Task: estimate the HSE06@PBE result for ordered Ge0.5Si2.5N4 [R-3m] (+1.5% (0001) biaxial strain).
Answer: calculated lowest direct band-gap energy E_dir 3.515 eV

Task: estimate the PET-OMat-S (machine-learned potential) result for Ru9Rh [P-6m2] (+1.2% (0001) biaxial strain).
Answer: strain energy 7.306 meV atom⁻¹ and average in-plane stress (σxx + σyy)/2 (tensile > 0) 6.711 GPa

Q: What does PET-OMAD-S (machine-learned potential) give for CuLaMo2O8 [I-4] (under 4 GPa pressure)?
A: The cell volume per atom is 12 Å^3/atom.

Q: What does PBEsol give for CdMnSSe [R3m] (-1% (0001) biaxial strain)?
A: The ε⊥ (normal to the (0001) plane) is 0.986 %.

Q: What does PBEsol give for ordered Cs0.5K0.5SnBr3 [P4/mmm]?
A: The mass per unit volume is 3.842 g/cm³, the avg. NN distance rNN is 3.115 Å, the a is 5.769 Å, the c lattice constant is 11.54 Å and the avg. NN distance at the Br site (2 neighbors) is 2.885 Å.

Task: estimate the PET-OMAD-S (machine-learned potential) result for NbTi3Si2Ge2 [Pmmm] (-2% uniaxial deformation along [001]).
Answer: cell volume per atom 15 Å^3/atom

Q: What does rev-vdW-DF2 give for SnWO5 [Pmma] (-2.4% equibiaxial strain in (001), other strain components zero)?
A: The avg. NN distance rNN is 1.883 Å, the smallest first-neighbour distance of oxygen is 1.709 Å and the longest O–X distance (X = first-shell neighbor) is 2.174 Å.

Task: estimate the rigid-ion Morse (force field) result for MnZrO3 [R3c].
Answer: compression modulus 177 GPa

Q: What does SevenNet-0+D3(BJ) (machine-learned potential) give for Bi3SbS3Te3 [R3m] (remark: without LO-TO splitting)?
A: The highest-frequency Γ mode without LO–TO splitting is 240 cm⁻¹.

Experiment gives PdSi (Pnma) a density of 7.69 g/cm³.
Q: What does PBE give for PdSi [P63/mmc]?
A: The mass per unit volume is 7.010 g/cm³, the avg. NN distance rNN is 2.518 Å, the a is 3.634 Å, the c lattice constant is 5.574 Å and the min. NN distance for Pd is 2.518 Å.

Q: What does PBEsol give for Co2Ni3Si10 [Immm] (+2% biaxial strain in the (001) plane)?
A: The cell volume per atom is 13 Å^3/atom.

Q: What does PET-OMat-S (machine-learned potential) give for In2AsSb [Cc]?
A: The cell volume per atom is 33 Å^3/atom.

Task: estimate the PBEsol result for YVAl6 [Cmcm] (Amm2 order with 100% unlike pairs).
Answer: mass per unit volume 3.763 g/cm³, avg. NN distance rNN 2.769 Å, a 5.641 Å, unit-cell parameter b 16.86 Å and c lattice constant 5.599 Å

Task: estimate the PET-OMat-S (machine-learned potential) result for ZrTi2N3 [C2/m] (ordered, space group C2/m).
Answer: transverse sound velocity vt of the polycrystalline aggregate 4.733 km/s and θD^el 715.6 K

Q: What does r2SCAN give for CuGaW2O8 [P2]?
A: The cell volume per atom is 11 Å^3/atom.

Task: estimate the PBEsol result for wurtzite GaSb [P63mc] (at 2 GPa).
Answer: cell volume per atom 27 Å^3/atom